Computed values

Q: What does r²SCAN give for LaPd5 (P6/mmm)?
A: The colour CIELAB (L*) is 81, the colour CIELAB (a*) is -2, the colour CIELAB (b*) is 2 and the colour CIELAB (C*) is 3.

Q: What does r²SCAN give for intermetallic Sc2NiPt2Zn (Ibam)?
A: The colour CIELAB (L*) is 81, the colour CIELAB (a*) is -2, the colour CIELAB (b*) is 2 and the colour CIELAB (C*) is 3.

Q: What does r²SCAN give for Cr23C6-type Sc2Ni21B6?
A: The colour CIELAB (L*) is 78, the colour CIELAB (a*) is 1, the colour CIELAB (b*) is 4 and the colour CIELAB (C*) is 4.

Q: What does r²SCAN give for Sc4Zr5 (I4/mmm)?
A: The colour CIELAB (L*) is 78, the colour CIELAB (a*) is 4, the colour CIELAB (b*) is 2 and the colour CIELAB (C*) is 5.

Task: estimate the r²SCAN result for Ni2ZnGe (Fm-3m).
Answer: colour CIELAB (L*) 71, colour CIELAB (a*) -5, colour CIELAB (b*) -6 and colour CIELAB (C*) 8

Q: What does r²SCAN give for intermetallic Hf4Ru3Rh (I4/mmm)?
A: The colour CIELAB (L*) is 73, the colour CIELAB (a*) is 2, the colour CIELAB (b*) is 4 and the colour CIELAB (C*) is 4.

Q: What does r²SCAN+rVV10 give for Y8Pt3Te4S (R-3m)?
A: The colour CIELAB (L*) is 58, the colour CIELAB (a*) is -3, the colour CIELAB (b*) is -9 and the colour CIELAB (C*) is 9.

Q: What does r²SCAN give for intermetallic Zr3TiCu2 (P4mm)?
A: The colour CIELAB (L*) is 82, the colour CIELAB (a*) is -1, the colour CIELAB (b*) is -4 and the colour CIELAB (C*) is 4.